formula & system & theory & remark & energy of the transition structure minus the summed energies of a lone neutral dangling bond, a gas-phase H₂ molecule and a hole at the Al₀.₂₅Ga₀.₇₅N VB maximum [eV] \\
\hline
N-Si2 dangling bond near the polar Al₀.₂₅Ga₀.₇₅N/Si₃N₄ interfaces & 3.3 Å into the amorphous Si3N4 from interface 2, the N face, (000-1), of Al0.25Ga0.75N against Si3N4, total charge +1, reaction: N-H + H on an anion → bare N + H2 & HISS & one path at one site in one model; the bonds that change differ from those named; an end point may not be fully relaxed; more than one step, with one saddle converged; a lower spin state wasn't relaxed; not checked against measurements & -1.68 \\
threefold-coordinated N with a dangling bond (bonded to three Ga) near the Al₂O₃/Al₀.₂₅Ga₀.₇₅N(0001) interface & 1.0 Å into the Al0.25Ga0.75N from interface 2, the N face, (000-1), of Al0.25Ga0.75N against Al2O3, total charge +1, reaction: among the atoms of N-H + H on an anion, a step that breaks N-H and O-H and forms N-H and O-H & r2SCAN & one path at one site in one model; a more direct path may be much lower; a higher saddle may be missing; not checked against measurements & -1.19 \\